Computed values

## Heusler TiCo2Sn (Fm-3m), (110) surface, 6.4 Å film
PBEsol results
magnetic moment: 0.01 μB/atom

## RbCsO6Cl2 (R3m, No. 160), neutral Cl vacancy (site 2 of 2), periodic cell with 30 atoms
PBE results
average outward displacement of the defect's nearest neighbors: -0.481 Å
largest atomic shift in the host crystal: 1.582 Å